Simulation summary

ωB97M-V//r2SCAN+rVV10 run on a-SiO2 with an OH site density of 4.1 sites/nm², reaction O-[C5H15N2Si]* + HfCl4 → O-HfCl3* + [C5H15N2Si]Cl at a full inhibitor layer of tris(dimethylamino)(methyl)silane (bound by SiMe(NMe2)3 + H* → SiC5H15N2* + C2H7N; 1.4 per nm²), cell footprint 1.45 nm² (remark: not checked against measurements; an unconfirmed saddle; one patch of a glass that a learned potential made; other bonds change too; the slab has a lower form) finished: transition-state energy relative to the separated reactants = 0.41 eV, transition-state energy relative to the adsorbed state = 1.36 eV